We ran LAK on r2SCAN geometries on an In atom (with a share of the trapped electrons; neighbours O at 2.12, 2.13 and 2.13 Å; nearest metal Zn at 2.58 Å; 3.79 Å from the defect) at an O vacancy holding one H (charge -1; as H on metal; the missing O was bonded to 1 Ga and 2 Zn; nearest metals Zn at 1.8 Å, Zn at 2.5 Å, Ga at 2.7 Å, Zn at 3.4 Å and Ga at 3.8 Å) in low-density a-InGaZnO4 (ρ = 5.53 g/cm³) (remark: such values missed their lab check, which had only other elements; a learned potential made the glass; metals trap two of the electrons, and in HSE06 such forms are almost never as stable as charge +1) and found that its quadrupole coupling C_Q of ¹¹⁵In is -219 MHz and its field-gradient asymmetry η is 0.13.